r2SCAN run on WC (P6̄m2), interstitial argon (Arᵢ), another low-energy configuration, substitutional Ar on the C sublattice with the ejected C left off-lattice, Ar with 6 W and 3 C neighbors and 0.43 Å from the closest C site of the perfect crystal finished: nearest Ar–W separation = 2.16 Å, nearest Ar–C separation = 2.31 Å